reaction [Mo(OH)4(H2O)2] + C2H4O2 ⇌ [Mo(C2H3O2)(OH)3(H2O)2] + H2O in aqueous solution, ligand, in any protonation state: acetate
functional: r2SCAN-D4/SMD//B3LYP-D4 with 12 explicit outer waters
remark: not checked against measurements, and ωB97M-V/SMD's mean absolute error on binding constants is 2.5 log units
log_10 K (25 °C): 1.7

the aqueous equilibrium [TiO(C2H3O2)(OH)3(H2O)]²⁻ + C2H4O2 ⇌ [TiO(C2H3O2)2(OH)2]²⁻ + 2 H2O, ligand, in any protonation state: acetate
functional: DLPNO-CCSD(T)/CBS//B3LYP-D4 plus ωB97M-V/SMD solvation with no outer waters
remark: not checked against measurements, and ωB97M-V/SMD's mean absolute error on binding constants is 9.3 log units
log_10 K (25 °C): 9.2

the aqueous equilibrium [Zr(OH)2(H2O)6]²⁺ + C10H16N2O8 ⇌ [Zr(C10H14N2O8)(H2O)2]²⁺ + 6 H2O, ligand, in any protonation state: ethylenediaminetetraacetate
functional: r2SCAN-D4/SMD//B3LYP-D4 with no outer waters
remark: not checked against measurements, and ωB97M-V/SMD's mean absolute error on binding constants is 9.3 log units
log_10 K (25 °C): 17.4

reaction [Hf(OH)4(H2O)2] + C5H9NO4 ⇌ [Hf(C5H7NO4)(OH)2(H2O)2] + 2 H2O in aqueous solution, ligand, in any protonation state: L-glutamate
functional: ωB97M-V/SMD//B3LYP-D4 with 12 explicit outer waters
remark: not checked against measurements, and ωB97M-V/SMD's mean absolute error on binding constants is 2.5 log units
log_10 K (25 °C): 7.3
standard Gibbs free energy of reaction at 25 °C: -41.5 kJ mol⁻¹

reaction [WO(OH)3(H2O)2] + H3PO4 ⇌ [WO(H2PO4)(OH)2(H2O)2] + H2O in aqueous solution, ligand, in any protonation state: phosphate
functional: PBE0-D3(BJ)/SMD//B3LYP-D4 with no outer waters
remark: not checked against measurements, and ωB97M-V/SMD's mean absolute error on binding constants is 9.3 log units
log_10 K (25 °C): 7.4

binding of C4H6O5 to aqueous [TaO(OH)4(H2O)]⁻, giving [Ta(C4H3O5)(OH)3]⁻ with release of 3 H2O, ligand, in any protonation state: L-malate
functional: r2SCAN-D4/SMD//B3LYP-D4 with no outer waters
remark: not checked against measurements, and ωB97M-V/SMD's mean absolute error on binding constants is 9.3 log units
log_10 K (25 °C): 18.1

the aqueous equilibrium [Ge(C2H3O2)(OH)4]⁻ + C2H4O2 ⇌ [Ge(C2H3O2)2(OH)3]⁻ + H2O, ligand, in any protonation state: acetate
functional: LC-ωPBE-D3(BJ)/SMD//B3LYP-D4 with no outer waters
remark: not checked against measurements, and ωB97M-V/SMD's mean absolute error on binding constants is 9.3 log units
log_10 K (25 °C): -0.4